Calculated properties

We ran B2GP-PLYP-D3(BJ)//ωB97X-D3(BJ) on the gas-phase dissociation Mo(NtBu)(OH) → Mo(NtBu) + OH (remark: not checked against measurements; a ground state's spin is unsure; spin-contaminated) and found that its bond strength (BDE, 0 K) is 5.12 eV. We ran rev-vdW-DF2 on the reaction SiH* → H* + Si* on Si-terminated PtSi(011) (axes b < a < c) (remark: this method missed its lab check) and found that its transition-state energy relative to the adsorbed reactant is 0.44 eV.